## BaHgSnS4 (space group Ama2)
r²SCAN+rVV10 results
energy of formation: -1.04 eV per atom

## CaHgOCl2 (space group C2/m)
r²SCAN+rVV10 results
shear modulus: 12.9 GPa
Young's modulus: 34.2 GPa